Calculated properties

At the r2SCAN meta-GGA level, GaSb (F-43m) (uniaxial tension along [111] superimposed on a constant hydrostatic pressure of 8 GPa, other stress components relaxed, stress and strain relative to the hydrostatic state) shows a bond distance r_Ga–Sb (bond with the largest elongation, ε_tensile = 12.5%) of 2.738 Å, a bond distance r_Ga–Sb (bond with the largest elongation, ε_tensile = 15%) of 2.789 Å, a bond distance r_Ga–Sb (bond with the largest elongation, ε_tensile = 17.5%) of 2.839 Å, a bond distance r_Ga–Sb (bond with the largest elongation, ε_tensile = 20%) of 2.874 Å, a bond distance r_Ga–Sb (bond with the largest elongation, ε_tensile = 22.5%) of 2.916 Å and a bond distance r_Ga–Sb (bond with the largest elongation, ε_tensile = 25%) of 2.937 Å.